Simulation summary

neodymium hydroxysulfate (Nd(SO4)(OH)) (P21/c) by r2SCAN → bulk modulus divided by modulus of rigidity 2.41, speed of sound (longitudinal) 5.46 km s⁻¹, speed of sound (transverse waves) 2.82 km s⁻¹, Debye sound velocity v_D 3.16 km s⁻¹, characteristic Debye temperature Θ 417 K, κ_L,min 1.2 W/m-K
A-type Pr2O3 (P-3m1) by r2SCAN shifted to the HSE06 gap (remark: 4f levels left out) → direct absorption onset at α = 1 μm⁻¹ 5.77 eV, calculated absorption threshold measured from the band-gap energy 0.59 eV, direct absorption onset at α = 10 μm⁻¹ 5.93 eV, direct absorption coefficient at 589 nm 0.00 per μm, theoretical maximum power conversion efficiency of a 0.5 μm thick solar cell from direct absorption 0.0 %